With r2SCAN+rVV10, we obtain for orthorhombic lithium barium cerium selenide (LiBaCeSe3) [Cmcm, no. 63] a formation energy per atom of -2.11 eV atom⁻¹.

With r2SCAN, we obtain for monoclinic Ca2ILiO6 [P2_1/c, no. 14] a formation energy per atom of -2.02 eV atom⁻¹.

With r2SCAN, we obtain for monoclinic intermetallic Zn5GaAl6 [P2/m, no. 10] a formation energy per atom of 0.06 eV atom⁻¹.

With r2SCAN+rVV10, we obtain for monoclinic C10H8BrS8 [C2/c, no. 15] a formation energy per atom of 0.09 eV atom⁻¹.

With r2SCAN, we obtain for Ba2MgAg3Ga4 [P-4m2] a formation energy per atom of -0.30 eV atom⁻¹.

Calculations on Sr2Pt8As [Amm2] with r2SCAN yield a formation energy per atom of -0.71 eV atom⁻¹.

Calculations on monoclinic rhodium zinc germanide (RhZn2Ge2) [C2/m, no. 12] with r2SCAN yield a formation energy per atom of -0.12 eV atom⁻¹.

Calculations on PtCrO4 [I41md] with r2SCAN yield a formation energy per atom of -1.41 eV atom⁻¹.

Calculations on hexagonal Ag3Ge2Sc3Si [P-62m, no. 189] with r2SCAN yield a formation energy per atom of -0.59 eV atom⁻¹.

Calculations on orthorhombic intermetallic Nb3Rh3Ir2 [Pmmm, no. 47] with r2SCAN yield a formation energy per atom of -0.56 eV atom⁻¹.

With r2SCAN+rVV10, we obtain for tetragonal AsLiNa2Se4 [I-4, no. 82] a formation energy per atom of -0.82 eV atom⁻¹.

With r2SCAN+rVV10, we obtain for monoclinic thallium barium uranium selenide (Tl3Ba2USe6) [C2/m, no. 12] a formation energy per atom of -1.39 eV atom⁻¹.